{"formula": "Cs2Cu2GeS4", "sg": "C222", "xc": "the Bethe-Salpeter equation (on r2SCAN's bands)", "BSE binding energy of the lowest singlet exciton [eV]": 0.290, "E(first bright exciton) − E(S_1) [meV]": 0.000, "total oscillator strength of the lowest bright exciton [per nm³]": 0.31, "lowest bright exciton oscillator strength for optimally polarised light [per nm³]": 0.9}
{"formula": "Rb2InAlF6", "sg": "Fm-3m", "xc": "the Bethe-Salpeter equation (on r2SCAN's bands)", "BSE binding energy of the lowest singlet exciton [eV]": 1.420, "E(first bright exciton) − E(S_1) [meV]": 0.000, "total oscillator strength of the lowest bright exciton [per nm³]": 10.55, "singlet–triplet exchange splitting of the lowest exciton [meV]": 1732.0}
{"formula": "Sc(SO4)Cl", "sg": "Pnma", "xc": "the Bethe-Salpeter equation (on r2SCAN's bands)", "BSE binding energy of the lowest singlet exciton [eV]": 1.605, "E(first bright exciton) − E(S_1) [meV]": 224, "energy difference ΔE between the first non-dark singlet state and the lowest singlet state [meV]": 224, "singlet–triplet exchange splitting of the lowest exciton [meV]": 49.9}
{"formula": "calcite-type ScBO3", "case": "gap: G0W0", "xc": "the Bethe-Salpeter equation (on r2SCAN's bands)", "BSE binding energy of the lowest singlet exciton [eV]": 1.040, "E(first bright exciton) − E(S_1) [meV]": 0.000, "energy difference ΔE between the first non-dark singlet state and the lowest singlet state [meV]": 0.000, "total oscillator strength of the lowest bright exciton [per nm³]": 0.63, "lowest bright exciton oscillator strength for optimally polarised light [per nm³]": 1.9, "singlet–triplet exchange splitting of the lowest exciton [meV]": 55.9}
{"formula": "orthorhombic CuCsO2", "sg": "Cmcm, #63", "xc": "the Bethe-Salpeter equation (on r2SCAN's bands)", "BSE binding energy of the lowest singlet exciton [eV]": 1.960, "E(first bright exciton) − E(S_1) [meV]": 1389, "energy difference ΔE between the first non-dark singlet state and the lowest singlet state [meV]": 689, "total oscillator strength of the lowest bright exciton [per nm³]": 7.33, "lowest bright exciton oscillator strength for optimally polarised light [per nm³]": 22.0, "singlet–triplet exchange splitting of the lowest exciton [meV]": 599.5}
{"formula": "orthorhombic HfCs2Se3", "sg": "Cmcm, #63", "xc": "the Bethe-Salpeter equation (on r2SCAN's bands)", "BSE binding energy of the lowest singlet exciton [eV]": 0.564, "E(first bright exciton) − E(S_1) [meV]": 0.000, "energy difference ΔE between the first non-dark singlet state and the lowest singlet state [meV]": 0.000, "total oscillator strength of the lowest bright exciton [per nm³]": 1.01, "lowest bright exciton oscillator strength for optimally polarised light [per nm³]": 3.0, "singlet–triplet exchange splitting of the lowest exciton [meV]": 75.8}
{"formula": "Nb2OCl7", "sg": "Fmm2", "xc": "the Bethe-Salpeter equation (on r2SCAN's bands)", "BSE binding energy of the lowest singlet exciton [eV]": 1.855, "E(first bright exciton) − E(S_1) [meV]": 1322, "total oscillator strength of the lowest bright exciton [per nm³]": 0.12, "lowest bright exciton oscillator strength for optimally polarised light [per nm³]": 0.3, "singlet–triplet exchange splitting of the lowest exciton [meV]": 415.1}
{"formula": "orthorhombic SnTlClF2", "sg": "Amm2, #38", "xc": "the Bethe-Salpeter equation (on r2SCAN's bands)", "BSE binding energy of the lowest singlet exciton [eV]": 0.370, "E(first bright exciton) − E(S_1) [meV]": 0.000, "singlet–triplet exchange splitting of the lowest exciton [meV]": 373.4}
{"formula": "tetragonal SnBrF3", "sg": "P4/mmm, #123", "xc": "the Bethe-Salpeter equation (on r2SCAN's bands)", "BSE binding energy of the lowest singlet exciton [eV]": 0.804, "singlet–triplet exchange splitting of the lowest exciton [meV]": 280.0}
{"formula": "tetragonal GaCuCl4", "sg": "P-42c, #112", "xc": "the Bethe-Salpeter equation (on r2SCAN's bands)", "BSE binding energy of the lowest singlet exciton [eV]": 0.727, "E(first bright exciton) − E(S_1) [meV]": 0.000, "energy difference ΔE between the first non-dark singlet state and the lowest singlet state [meV]": 0.000, "total oscillator strength of the lowest bright exciton [per nm³]": 0.31, "lowest bright exciton oscillator strength for optimally polarised light [per nm³]": 0.9, "singlet–triplet exchange splitting of the lowest exciton [meV]": 96.5}
{"formula": "CsMg2InF6", "sg": "Fm-3m", "xc": "the Bethe-Salpeter equation (on r2SCAN's bands)", "BSE binding energy of the lowest singlet exciton [eV]": 1.089, "E(first bright exciton) − E(S_1) [meV]": 0.000, "energy difference ΔE between the first non-dark singlet state and the lowest singlet state [meV]": 0.000, "total oscillator strength of the lowest bright exciton [per nm³]": 15.83, "lowest bright exciton oscillator strength for optimally polarised light [per nm³]": 15.8, "singlet–triplet exchange splitting of the lowest exciton [meV]": 1414.5}
{"formula": "CsCuMoO4", "sg": "F-43m", "xc": "the Bethe-Salpeter equation (on r2SCAN's bands)", "BSE binding energy of the lowest singlet exciton [eV]": 1.045, "E(first bright exciton) − E(S_1) [meV]": 41, "total oscillator strength of the lowest bright exciton [per nm³]": 0.95, "singlet–triplet exchange splitting of the lowest exciton [meV]": 70.7}
{"formula": "Li3OBr antiperovskite", "xc": "the Bethe-Salpeter equation (on r2SCAN's bands)", "BSE binding energy of the lowest singlet exciton [eV]": 0.507, "singlet–triplet exchange splitting of the lowest exciton [meV]": 71.8}
{"formula": "Sr2CaCl6", "sg": "P-62m", "xc": "the Bethe-Salpeter equation (on r2SCAN's bands)", "BSE binding energy of the lowest singlet exciton [eV]": 0.638, "E(first bright exciton) − E(S_1) [meV]": 0.000, "total oscillator strength of the lowest bright exciton [per nm³]": 0.37, "lowest bright exciton oscillator strength for optimally polarised light [per nm³]": 0.6, "singlet–triplet exchange splitting of the lowest exciton [meV]": 36.9}
{"formula": "triclinic K2ClF6H", "sg": "P-1, #2", "case": "gap: G0W0", "xc": "the Bethe-Salpeter equation (on r2SCAN's bands)", "BSE binding energy of the lowest singlet exciton [eV]": 4.806, "E(first bright exciton) − E(S_1) [meV]": 2313, "energy difference ΔE between the first non-dark singlet state and the lowest singlet state [meV]": 1850, "total oscillator strength of the lowest bright exciton [per nm³]": 0.77, "lowest bright exciton oscillator strength for optimally polarised light [per nm³]": 2.3, "singlet–triplet exchange splitting of the lowest exciton [meV]": 823.4}
{"formula": "hexagonal YN3H6", "sg": "P63, #173", "xc": "the Bethe-Salpeter equation (on r2SCAN's bands)", "BSE binding energy of the lowest singlet exciton [eV]": 0.782, "E(first bright exciton) − E(S_1) [meV]": 3, "energy difference ΔE between the first non-dark singlet state and the lowest singlet state [meV]": 3, "total oscillator strength of the lowest bright exciton [per nm³]": 1.94, "lowest bright exciton oscillator strength for optimally polarised light [per nm³]": 5.8, "singlet–triplet exchange splitting of the lowest exciton [meV]": 84.0}